First-principles data

- Re (P63/mmc), dissolved Y: optB86b-vdW on r2SCAN geometries (remark: the same calculation in r2SCAN missed its lab check on differences between solutes; may not be converged with the cell's size; this route is in doubt) equilibrium E$_{a}$ for diffusion via vacancies, from the ground-state site 4.14 eV
- Ta (Im$\bar{3}$m, #229), bismuth impurity atoms dissolved: PBEsol on r2SCAN geometries (remark: the same calculation in r2SCAN missed its lab check on differences between solutes) equilibrium E$_{a}$ for diffusion via vacancies, from the ground-state site 3.70 eV
- Rh (Fm$\bar{3}$m, #225), beryllium impurity atoms dissolved: DFT-r2SCAN (remark: this method missed its lab check on differences between solutes) equilibrium E$_{a}$ for diffusion via vacancies, from the ground-state site 3.03 eV
- Os (P6$_{3}$/mmc, #194), sodium impurity atoms dissolved: optB86b-vdW on r2SCAN geometries (remark: the same calculation in r2SCAN missed its lab check on differences between solutes) equilibrium E$_{a}$ for diffusion via vacancies, from the ground-state site 5.79 eV